Calculated properties

compound  symmetry  case  functional  remark  result  measured
cubic silver oxide  Pn-3m  point defect F(O), 1 out of 8  LAK  doubtful: it includes the strain energy of another functional's geometry  substitutional energy -0.71 eV  -
Bi2 Sb2 Se3 Te3  Cm  -  RPBE+D3  doubtful: the gap is so narrow that the bands may be inverted  direction-averaged hole mass mh (harmonic mean) 0.098 m0  -
PdSbSe  P213  (001) surface, 9.5 Å film  r2SCAN+rVV10  -  D(E) averaged from about 0.2 eV below to about 0.2 eV above EF 0.405 states/eV per atom  -
wurtzite aluminum nitride(10-10)  -  10.8 Å thin film  TPSS  -  CBM depth below vacuum 2.82 eV  AlN (wurtzite, P63mc): electron affinity 1.9 eV (298 K)